DFT results

We ran DFT (r2SCAN) on oxygen-site nitrogen paired with a vacant oxygen site in alpha-quartz silicon dioxide (P3_221) (charge -1) and found that its O Bader charge averaged over 3 atoms located 3.3 Å from the center of the defect is -1.62 e, its q_Bader(O) for one atom 3.5 Å from the defect center is -1.62 e, its O Bader charge averaged over 2 atoms located 3.7 Å from the center of the defect is -1.62 e, its q_Bader(O) for one atom 3.9 Å from the defect center is -1.62 e and its O Bader charge averaged over 2 atoms located 4.3 Å from the center of the defect is -1.62 e.

We ran r2SCAN on r2SCAN+rVV10 geometries on a surface O atom (bonded to 3 Al; 1.3 Å below the surface's top heavy atom; one of 8 alike) of Al2O3 (amorphous, bare surface) (remark: one small patch, and a learned potential made the glass) and found that its O Bader charge (ground state) is -1.67 e, its Bader charge on O in the core-hole state, including the charge of the hole is -0.94 e and its peak-to-peak variation of the initial-state oxygen 1s shift among like atoms is 0.83 eV.